DFT results

[HSE06] α-quartz SiO₂, substitutional Al on the Si site neighboring substitutional C on the Si site (Al_Si–C_Si), charge +1, spin 1, about C1 symmetry, nucleus: Si with 4 O at 1.60 to 1.66 Å, 1.66 Å from the atom with the most spin (remark: the isotropic part lacks core polarization): isotropic ²⁹Si hyperfine coupling a = 18.7 MHz, axial ²⁹Si hyperfine coupling b (A∥ = a + 2b) = -0.40 MHz
[r2SCAN+rVV10] HCl-covered InP(110) (8.2 HCl/nm², initially bare), surface unit cell of 1.47 nm² (remark: a rebuilt layer, which a real surface needn't reach; from a provisional projection): mean ICOHP of the intact back bonds to In before the modification (lifted surface P bonded to 2 H of the added atoms) = -5.07 eV, mean ICOHP of the intact back bonds to In after the modification (lifted surface P bonded to 2 H of the added atoms) = -4.38 eV
[rev-vdW-DF2] elementary step SiH₃F* + * → SiH₃* + F* on tetragonal MoSi₂(112) with Si termination: F-Si distance in the transition state (breaking bond) = 1.85 Å, magnitude of the transition state's imaginary frequency (rigid slab) = 237 cm-1, net Bader charge on the adsorbate in the transition state = -0.32 e, zero-point correction to the forward barrier = -0.03 eV
[HSE06] substitutional Al on an In site near the amorphous HfO₂/amorphous In₃GaZn₂O₈ interface, at a depth of 1.5 Å in amorphous In₃GaZn₂O₈ from interface 1 (remark: one site in one model; the glass itself may hold the carrier; includes a wider rearrangement of the stack; this method missed its lab check): transition level above valence band of amorphous In3GaZn2O8 (+2/0) = 0.90 eV
[r2SCAN ΔSCF on r2SCAN+rVV10 geometries] Ru(0001) (clean surface), O atom (bonded to H and C, and to Ru of the surface) of intact adsorbed EtOH, 0.99 nm⁻² coverage (remark: not checked against measurements): core-level O 1s binding-energy shift (relative to O bonded to H and C in gaseous EtOH, after adding the adsorbate-free surface's work function) = -0.83 eV, initial-state part of the O 1s shift (relative to O bonded to H and C in gaseous EtOH, after adding the adsorbate-free surface's work function) = 2.53 eV, final-state (screening) part of the O 1s shift (relative to O bonded to H and C in gaseous EtOH, after adding the adsorbate-free surface's work function) = -3.36 eV
[RPBE//rev-vdW-DF2] Rh(211): C₂H₆* → 2 CH₃* (remark: the reactant is unbound in this method, so this means little): activation barrier from the adsorbed reactant = 1.65 eV
[r2SCAN ΔSCF on r2SCAN+rVV10 geometries] W(110) (clean surface), C atom (in C8H13Pt; bonded to H, 2 C and Pt) of reacted Pt(MeCp)Me3 (split into C8H13Pt (on W) and CH3 (on W)), 0.88 nm⁻² coverage (remark: not checked against measurements; other products may be lower): core-level C 1s binding-energy shift (relative to C bonded to H, 2 C and Pt in gaseous Pt(MeCp)Me3, 1.42, 1.43 and 2.33 Å from its heavy neighbours, after adding the adsorbate-free surface's work function) = -0.72 eV, initial-state part of the C 1s shift (relative to C bonded to H, 2 C and Pt in gaseous Pt(MeCp)Me3, 1.42, 1.43 and 2.33 Å from its heavy neighbours, after adding the adsorbate-free surface's work function) = 1.44 eV, final-state (screening) part of the C 1s shift (relative to C bonded to H, 2 C and Pt in gaseous Pt(MeCp)Me3, 1.42, 1.43 and 2.33 Å from its heavy neighbours, after adding the adsorbate-free surface's work function) = -2.16 eV
[ωB97M-V//ωB97X-D3(BJ)] dissociative attachment process e + SnF(OH) → F + Sn(OH)⁻ in the gas phase (remark: not checked against measurements): thermochemical threshold energy at 0 K = 4.52 eV
[r2SCAN+rVV10] SF6 adsorbed on bare monoclinic ZrO2(-111), coverage 0.75 per nm², intact (remark: not checked against measurements): adsorption energy (negative if bound) = -0.44 eV
[r2SCAN+rVV10] perovskite SrTiO₃ with 1 Al_Ti and 1 Ta_Ti substitutions in 8 formula units, most stable of the arrangements considered, mechanically free, symmetry Pm (remark: not checked against measurements): mean bond length of Al = 1.934 Å, shortest bond of Al = 1.932 Å, effective coordination number of Al = 6, largest displacement of Al from its ideal site = 0.02 Å, largest displacement of O from its ideal site = 0.28 Å
[rev-vdW-DF2//r2SCAN+rVV10] bare Co(0001) slab, reaction MoCl5 → MoCl5* (between the inhibitors) at a full inhibitor layer of acetylacetone (enol) (bound by Hacac → C5H7O2* + ½ H2; 2.7 per nm²), 1.47 nm² surface unit cell (remark: not checked against measurements; other bonds change too; the inhibitors move aside, over an unknown barrier): reaction energy (from the separated reactants to the adsorbed products) = -1.17 eV
[r2SCAN+rVV10] ZnMe2 adsorbed on fluorinated monoclinic HfO2(-111), with 18.3 F per nm², associative (non-dissociative) adsorption at 0.76 nm⁻² (remark: the surface is metastable, as it has a lower form): deformation energy of the surface = 0.01 eV, deformation energy of the adsorbate = 0.01 eV, interaction energy of the deformed adsorbate and surface = -0.48 eV, nonlocal dispersion term of the adsorption energy = -0.29 eV
[HSE06] zinc-blende SiC, H interstitial neighboring a H interstitial (Hᵢ–Hᵢ), ground-state structure at each charge state q (remark: the pair may not be bound; not checked against measurements): lowest principal value of the elastic dipole (positive if it expands the crystal) (charge +2, Fermi level at the valence band top) = -1.6 eV, middle principal value of the elastic dipole (positive if it expands the crystal) (charge +2, Fermi level at the valence band top) = 10.0 eV, highest principal value of the elastic dipole (positive if it expands the crystal) (charge +2, Fermi level at the valence band top) = 10.8 eV
[scalar-relativistic r2SCAN] fluorine–platinum neutral-atom pair in isolation, lowest electronic state found, positive when Pt carries the partial positive charge: dipole moment (1.2 Å apart) = -1.74 D, dipole moment (1.3 Å apart) = -0.84 D, dipole moment (1.4 Å apart) = -0.02 D, dipole moment (1.5 Å apart) = 0.74 D, dipole moment (1.6 Å apart) = 1.43 D
[PBEsol] CoSi₂, close-packed ledge of type A, with a fourfold microfacet, on (111)-oriented surfaces, fluorite phase, average over 6-coordinate Si atoms (bond cutoff 2.76 Å) on the unreconstructed (223) vicinal surface, steps one trilayer high, 15.2 Å wide terraces capped by a full Si–Co–Si trilayer, edge termination favoured by PBEsol at midpoint chemical potentials, Si-rich by 1 atom per repeat compared with crystal and terraces, with minimum coordination 5 at Si: outward displacement from the bulk site (normal to the vicinal surface) = -0.10 Å, mean change in its bond lengths from the bulk = -1.7 %
[HSE06] substitutional F on the O site in amorphous In-Ga-O (In:Ga = 2:1), averaged over 6 defect sites whose anion is coordinated to 1 In and 1 Ga, electron chemical potential at the CBM, atomic reservoirs ½F₂ and ½O₂ (remark: a learned potential made the glass; not checked against measurements): formation energy (charge +1) = -1.16 eV